Computed values

| compound | symmetry | method | remark | formation energy from the elements [eV per atom] |
|---|---|---|---|---|
| WCo3 | R-3m | BEEF-vdW | doubtful: it includes the strain energy of another functional's geometry | -0.02 |
| SrAg3 | P63/mmc | optB88-vdW | doubtful: it includes the strain energy of another functional's geometry | -0.25 |
| orthorhombic VZrS$_{2}$ | Pmma | PBEsol | - | -1.32 |
| Hf2Rh4NiPd | Cmmm | PBEsol | - | -0.73 |
| monoclinic AsPTe$_{3}$ | C2/m | BEEF-vdW | - | 0.13 |
| monoclinic W$_{2}$Lu$_{2}$C$_{3}$ | C2/m | PBEsol | - | -0.39 |
| tetragonal BiTi$_{2}$Nb$_{2}$Sb | I4mm | r2SCAN | - | -0.16 |
| Hf2MoPb | P4/mmm | MACE-MPA-0 (machine-learned potential) | - | -0.08 |